Compound; Symmetry; Theory; Surface energy of the lowest termination of the easiest face [J/m²]; Work function of the lowest termination of the easiest face [eV]
Si4Y2Zr3; P2_1/c, #14; r2SCAN+rVV10; 1.54; 3.27
AlGd2Ni2; Immm, #71; r²SCAN; 0.90; 3.43